Computed values

formula & space group & system & functional & remark & result \\
\hline
the reaction Al(CH3)3F* → Al(CH3)2F* + CH3* on Al-terminated Al3Ti(110) & - & - & rev-vdW-DF2 & this method missed its lab check & forward activation barrier from the adsorbed reactant 0.23 eV \\
pair of bare Cu(111) and, as its reference, amorphous SiO$_2$ with 4.1 OH/nm² & - & initial uptake of TaCl5 after the inhibitor (dimethylamino)trimethylsilane (100 Pa; a full layer wherever it stays), partial pressure of the precursor: 10 Pa & transition-state theory on optB88-vdW//r2SCAN+rVV10 (no better than guessing on published processes) & r2SCAN+rVV10 missed its lab check on sticking probabilities; first steps on ideal surfaces, not a film's selectivity; one patch of a glass that a learned potential made; the limits are for a further step that takes 1 s or no time; the slab has a lower form; this approach missed its lab check on selectivity & lower bound on log10 of the ratio of uptake rates, Cu(111) to SiO$_2$, at 250 °C 6.7; upper bound of log_10(r_Cu(111)/r_SiO$_2$), r = uptake rate, at 250 °C 11.5 \\
gas-phase reaction Al(CH3CH(CH2)CH3)2(acac) → AlH(CH3CH(CH2)CH3)(acac) + CH3C(CH2)CH3 & - & acac: acetylacetonate & transition-state theory on CCSD(T)//PBE0-D3(BJ) with Lindemann falloff & the same calculation in ωB97M-V missed its lab check on main-group rates & log10 k (s⁻¹) at 300 °C in 100 Pa N$_2$ -5.5 \\
gaseous CrOCl⁺ & - & triplet, cation of: chlorooxochromium & ωB97X-D3(BJ) & a ground state's spin is unsure & Cr–O separation 1.499 Å; Cr–Cl separation 2.071 Å; ∠Cl–Cr–O 126 deg \\
cassiterite (SnO$_2$) & - & interstitial B diffusion, path: the lowest for long-range travel along one line, charge +3 & DFT-r2SCAN & not checked against measurements & activation energy for migration under hydrostatic strain, volume change -1.5% 1.000 eV; activation energy for migration under hydrostatic strain, volume change +1.5% 0.955 eV; hopping barrier for (001) biaxial strain of -2% 1.092 eV; hopping barrier for (001) biaxial strain of +2% 0.819 eV; diffusion barrier for the most favourable orientation under uniaxial [100] loading, strain -1% 0.956 eV; diffusion barrier for the most favourable orientation under uniaxial [100] loading, strain +1% 0.928 eV \\
gas-phase ion-pair formation e⁻ + RuCp2 → RuCp⁺ + Cp⁻ + e⁻ & - & - & PBE0-D3(BJ)//ωB97X-D3(BJ) & not checked against measurements & thermochemical onset at 0 K 9.85 eV \\
amorphous oxide of Ga and Zn in the atomic ratio 2:1 & - & O atom (bonded to 1 Ga and 3 Zn; 3.85 Å from the defect) at interstitial H (charge -1; as a hydroxyl; nearest metals Zn at 2.6 Å, Zn at 2.6 Å, Zn at 2.6 Å, Zn at 2.7 Å and Zn at 2.7 Å) & DFT-r2SCAN & such values missed their lab check; a learned potential made the glass; metals trap two of the electrons, and in HSE06 such forms are almost never as stable as charge +1; includes a lasting rearrangement of the glass & ¹⁷O quadrupole coupling C_Q (eQV_zz/h) 3.88 MHz; η$_Q$ 0.71 \\
indium and tantalum co-doped tetragonal-phase Hf$_{0.5}$Zr$_{0.5}$O$_2$ (P42/nmc), at 3.12% and 3.12% of cation sites, respectively & - & fully relaxed, single Hf$_{15}$Zr$_{15}$InTaO$_{64}$ SQS & DFT (LDA) & the same calculation in r2SCAN+rVV10 missed its lab check; the cell is held, and may deform if free & average low-frequency dielectric constant at constant strain 58.4; smallest principal component of the clamped static dielectric tensor 19.0; intermediate principal static dielectric constant at constant strain 74.7; maximum principal static dielectric constant, strain-clamped 81.6 \\
reduced-density amorphous InGaZnO$_4$ (ρ = 5.24 g cm⁻³) & - & O atom (bonded to 1 In, 1 Ga and 1 Zn; 2.73 Å from the defect) at interstitial H (charge -1; as a hydroxyl; nearest metals Ga at 2.5 Å, In at 2.6 Å, Zn at 2.8 Å, In at 3.0 Å and In at 3.1 Å) & DFT-r2SCAN & such values missed their lab check; a learned potential made the glass; metals trap two of the electrons, and in HSE06 such forms are almost never as stable as charge +1 & ¹⁷O quadrupole coupling C_Q (eQV_zz/h) 5.94 MHz; η$_Q$ 0.33 \\
hydroxylated α-Al$_2$O$_3$(0001) surface with 15.3 bridging OH groups per nm² & - & C atom (in C3H8HfN; bonded to 3 H and C) of the adsorbed product of the step O-H* + (O)2Hf(NEtMe)2* → (O)3Hf(NEtMe)* + HNEtMe (earlier: Hf(NEtMe)4 binds at O-H and loses NEtMe as HNEtMe, then the grafted group loses NEtMe as HNEtMe to another O-H), areal coverage of 0.73 per square nanometer & r2SCAN ΔSCF on r2SCAN+rVV10 geometries & its lab check passed, but had no case like this; the product may have lower forms & C 1s core-level binding energy (CLBE, from the surface's pre-adsorption vacuum level, aligned to one measured peak) 289.09 eV \\
SiClF(a) → SiCl(a) + F(a) on the Si-terminated (111) face of CoSi$_2$ & - & - & harmonic transition-state theory on optB88-vdW//rev-vdW-DF2 & the same calculation in rev-vdW-DF2 missed its lab check on barriers & log10 of the forward rate coefficient in s⁻¹ at 200 °C 3.0; log10 of the forward rate coefficient in s⁻¹ at 300 °C 4.7; log10 of the forward rate coefficient in s⁻¹ at 400 °C 5.9; log10 of the reverse rate constant in s⁻¹ at 300 °C, per site at unit coverages 7.5 \\
alpha-quartz SiO$_2$ & P3$_2$21, #154 & Si self-interstitial, charge +1, spin 1/2, about C1 symmetry, nucleus: O with 3 Si at 1.74 to 1.85 Å, 1.85 Å from the atom with the most spin & DFT-HSE06 & the state is in doubt & site-projected net spin of p character (PAW sphere) 0.015 electrons \\
gas-phase reaction ZnCl(OPh) → ZnCl + OPh & - & - & a collision-limit estimate on ωB97M(2)//PBE0-D3(BJ) & not checked against measurements & upper bound on log10(k∞/s⁻¹) at 200 °C -13.9; upper bound on log10(k∞/s⁻¹) at 300 °C -8.2; upper bound on log10(k∞/s⁻¹) at 400 °C -4.3 \\
amorphous In-Ga-Zn oxide (In:Ga:Zn = 2:1:1) & - & O atom (bonded to 1 In and 2 Ga at 1.87 to 2.12 Å), defect-free, quenched sample 2 & DFT-r2SCAN & such values missed their lab check; a learned potential made the glass & ¹⁷O quadrupole coupling C_Q (eQV_zz/h) 5.09 MHz; η$_Q$ 0.27 \\
amorphous oxide of Ga and Zn in the atomic ratio 5:1 & - & H atom (neighbours Zn at 1.64 Å (which has 3 O); nearest O at 2.26 and 2.38 Å; H at 2.12 Å) with the most spin in its sphere at an O vacancy holding two H (charge +1; as two H on metals; the missing O was bonded to 2 Ga and 2 Zn; nearest metals Ga at 2.0 Å, Zn at 2.0 Å, Zn at 2.3 Å, Ga at 2.4 Å and Ga at 3.3 Å) & DFT-r2SCAN & a learned potential made the glass; this form is never the stable one in HSE06 & A$_{iso}$(¹H) 809 MHz; ¹H HFCC (smallest-magnitude principal component) 807 MHz; ¹H HFCC (intermediate-magnitude principal component) 810 MHz; ¹H A-tensor principal value (largest by absolute value) 812 MHz \\
amorphous HfO$_2$ surface bearing 6.7 OH groups per nm² & - & reaction [C6H5N]H* + HfCp2Me2 → [C6H5N]Hf(C5H5)2Me* + CH4 (HfCp2Me2 = bis(cyclopentadienyl)dimethylhafnium) at a full inhibitor layer of aniline (bound by aniline + OH* → C6H6N* + H2O; 4.2 per nm²), less one molecule per cell,, at a gas pressure of 10 Pa, in a 1.19 nm² simulation cell & transition-state theory on HSE06-D3(BJ)//r2SCAN+rVV10 & not checked against measurements; one patch of a glass that a learned potential made; with estimated vibrations & log10 of the net rate per site in s⁻¹ at 150 °C, ignoring competing reactions -15.2; log10 of the net rate per site in s⁻¹ at 250 °C, ignoring competing reactions -12.9; log10 of the net rate per site in s⁻¹ at 350 °C, ignoring competing reactions -11.3 \\